Calculated properties

Q: What does r2SCAN+rVV10 give for Y$_{2}$GeSe [I4$_{1}$/amd, tetragonal]?
A: The average Bader volume per Y atom is 16.0 Å3, the average Bader volume per Ge atom is 34.7 Å3 and the average Bader volume per Se atom is 31.8 Å3.

Q: What does r2SCAN give for sodium scandium neptunium nitride (Na4ScNp3N8) [C2/m]?
A: The average Bader volume per Na atom is 8.8 Å3, the average Bader volume per Sc atom is 9.6 Å3, the average Bader volume per Np atom is 15.7 Å3 and the average Bader volume per N atom is 16.6 Å3.

Task: estimate the r2SCAN result for Ag$_{2}$Mg$_{10}$Sr [Fmmm, orthorhombic].
Answer: average Bader volume per Sr atom 22.3 Å3, average Bader volume per Mg atom 16.0 Å3 and average Bader volume per Ag atom 43.6 Å3

Task: estimate the r2SCAN result for Ti$_{2}$Y$_{2}$Si$_{2}$C [I4/mmm, tetragonal].
Answer: average Bader volume per Y atom 16.6 Å3, average Bader volume per Ti atom 10.1 Å3, average Bader volume per Si atom 30.8 Å3 and average Bader volume per C atom 13.6 Å3

Task: estimate the r2SCAN result for GaMg$_{2}$La [Cmcm, orthorhombic].
Answer: average Bader volume per La atom 27.9 Å3, average Bader volume per Mg atom 12.4 Å3 and average Bader volume per Ga atom 43.5 Å3

Q: What does r2SCAN give for Ba2Pd(PO4)2 [C2/m]?
A: The average Bader volume per Ba atom is 24.8 Å3, the average Bader volume per Pd atom is 20.9 Å3, the average Bader volume per P atom is 2.9 Å3 and the average Bader volume per O atom is 15.9 Å3.

Task: estimate the r2SCAN result for MgPtZn2 [I4/mmm].
Answer: average Bader volume per Mg atom 5.2 Å3, average Bader volume per Pt atom 24.6 Å3 and average Bader volume per Zn atom 14.4 Å3

Q: What does r2SCAN give for W$_{5}$V$_{2}$ [C2/m, monoclinic]?
A: The average Bader volume per V atom is 10.2 Å3 and the average Bader volume per W atom is 17.1 Å3.

Task: estimate the r2SCAN result for In$_{2}$Pd$_{2}$O$_{7}$ [Fd$\bar{3}$m, cubic].
Answer: average Bader volume per Pd atom 11.1 Å3, average Bader volume per In atom 11.6 Å3 and average Bader volume per O atom 11.1 Å3

Task: estimate the r2SCAN result for Ir$_{2}$RuSc$_{3}$Ge$_{3}$ [Amm2, orthorhombic].
Answer: average Bader volume per Sc atom 10.4 Å3, average Bader volume per Ru atom 19.4 Å3, average Bader volume per Ir atom 22.0 Å3 and average Bader volume per Ge atom 17.5 Å3

Q: What does r2SCAN+rVV10 give for Os$_{2}$RaF$_{12}$ [P$\bar{1}$, triclinic]?
A: The average Bader volume per Ra atom is 26.1 Å3, the average Bader volume per Os atom is 10.3 Å3 and the average Bader volume per F atom is 13.8 Å3.

Task: estimate the r2SCAN result for Rh$_{2}$RuSc$_{3}$ [P4/mmm, tetragonal].
Answer: average Bader volume per Sc atom 10.0 Å3, average Bader volume per Ru atom 22.7 Å3 and average Bader volume per Rh atom 22.8 Å3

Task: estimate the r2SCAN+rVV10 result for mixed-valence perovskite AuCsCl$_{3}$.
Answer: average Bader volume per Cs atom 38.0 Å3, average Bader volume per Au atom 20.0 Å3 and average Bader volume per Cl atom 29.1 Å3

Task: estimate the r2SCAN result for PdSrP [I4$_{1}$md, tetragonal].
Answer: average Bader volume per Sr atom 18.0 Å3, average Bader volume per Pd atom 23.0 Å3 and average Bader volume per P atom 24.1 Å3

Task: estimate the r2SCAN result for K4ReN3 [C2/c].
Answer: average Bader volume per K atom 22.1 Å3, average Bader volume per Re atom 24.8 Å3 and average Bader volume per N atom 22.5 Å3

Task: estimate the r2SCAN result for AlRb$_{2}$Te$_{3}$O$_{12}$ [R$\bar{3}$m, rhombohedral].
Answer: average Bader volume per Rb atom 26.6 Å3, average Bader volume per Al atom 3.1 Å3, average Bader volume per Te atom 8.4 Å3 and average Bader volume per O atom 14.2 Å3

Q: What does r2SCAN+U give for Ba2CoNbO6 [I4/mmm]?
A: The average Bader volume per Ba atom is 20.9 Å3, the average Bader volume per Co atom is 7.9 Å3, the average Bader volume per Nb atom is 8.8 Å3 and the average Bader volume per O atom is 12.4 Å3.

Q: What does r2SCAN give for NaCuO$_{2}$ (sodium cuprate(III)) [C2/m, monoclinic]?
A: The average Bader volume per Na atom is 7.8 Å3, the average Bader volume per Cu atom is 10.1 Å3 and the average Bader volume per O atom is 13.8 Å3.

Q: What does r2SCAN+rVV10 give for BaSiAs2 [C2/c]?
A: The average Bader volume per Ba atom is 27.9 Å3, the average Bader volume per Si atom is 13.1 Å3 and the average Bader volume per As atom is 33.4 Å3.

Q: What does r2SCAN give for Ca2Zn3In [Fmmm]?
A: The average Bader volume per Ca atom is 14.7 Å3, the average Bader volume per Zn atom is 24.7 Å3 and the average Bader volume per In atom is 32.5 Å3.

Q: What does r2SCAN give for Th$_{2}$AcGeN$_{5}$ [I4/mcm, tetragonal]?
A: The average Bader volume per Ac atom is 21.4 Å3, the average Bader volume per Th atom is 17.7 Å3, the average Bader volume per Ge atom is 9.0 Å3 and the average Bader volume per N atom is 14.0 Å3.

Q: What does r2SCAN give for NbBaS$_{3}$ [P6$_{3}$/mmc, hexagonal]?
A: The average Bader volume per Ba atom is 26.7 Å3, the average Bader volume per Nb atom is 12.0 Å3 and the average Bader volume per S atom is 26.7 Å3.

Task: estimate the r2SCAN+U result for FeSrF$_{5}$ [P2$_{1}$/c, monoclinic].
Answer: average Bader volume per Sr atom 16.4 Å3, average Bader volume per Fe atom 7.3 Å3 and average Bader volume per F atom 14.0 Å3

Q: What does r2SCAN give for Al$_{2}$CoFe$_{2}$B$_{2}$ [Cmmm, orthorhombic]?
A: The average Bader volume per Fe atom is 10.8 Å3, the average Bader volume per Co atom is 19.6 Å3, the average Bader volume per Al atom is 5.6 Å3 and the average Bader volume per B atom is 8.2 Å3.

Q: What does r2SCAN+rVV10 give for C$_{7}$H$_{10}$BrNO$_{4}$S [P$\bar{1}$, triclinic]?
A: The average Bader volume per C atom is 10.4 Å3, the average Bader volume per H atom is 4.8 Å3, the average Bader volume per O atom is 16.4 Å3, the average Bader volume per N atom is 13.0 Å3, the average Bader volume per S atom is 3.5 Å3 and the average Bader volume per Br atom is 36.0 Å3.

Q: What does r2SCAN+U give for FeCu$_{5}$Y$_{2}$Ba$_{4}$O$_{14}$ [Cmmm, orthorhombic]?
A: The average Bader volume per Ba atom is 22.0 Å3, the average Bader volume per Y atom is 11.8 Å3, the average Bader volume per Cu atom is 10.2 Å3, the average Bader volume per Fe atom is 12.2 Å3 and the average Bader volume per O atom is 12.4 Å3.

Q: What does r2SCAN give for Al$_{3}$Ba$_{3}$Si$_{2}$ [Cmcm, orthorhombic]?
A: The average Bader volume per Ba atom is 30.3 Å3, the average Bader volume per Al atom is 24.0 Å3 and the average Bader volume per Si atom is 38.1 Å3.

Q: What does r2SCAN+rVV10 give for Li$_{2}$FrAs [Pmmn, orthorhombic]?
A: The average Bader volume per Fr atom is 46.1 Å3, the average Bader volume per Li atom is 4.1 Å3 and the average Bader volume per As atom is 54.3 Å3.

Q: What does r2SCAN give for VCrIr6 [P-6m2]?
A: The average Bader volume per V atom is 8.4 Å3, the average Bader volume per Cr atom is 8.7 Å3 and the average Bader volume per Ir atom is 15.5 Å3.

Task: estimate the r2SCAN+rVV10 result for C10H18CuN4O14P4 [P-1].
Answer: average Bader volume per N atom 12.3 Å3, average Bader volume per H atom 3.7 Å3, average Bader volume per Cu atom 11.8 Å3, average Bader volume per C atom 9.0 Å3, average Bader volume per P atom 3.5 Å3 and average Bader volume per O atom 16.9 Å3

Q: What does r2SCAN give for Zr$_{3}$PN [Cmcm, orthorhombic]?
A: The average Bader volume per Zr atom is 15.1 Å3, the average Bader volume per P atom is 22.4 Å3 and the average Bader volume per N atom is 12.5 Å3.

Q: What does r2SCAN give for Nb2Ni2Pt [P4/mbm]?
A: The average Bader volume per Nb atom is 12.9 Å3, the average Bader volume per Ni atom is 12.8 Å3 and the average Bader volume per Pt atom is 20.3 Å3.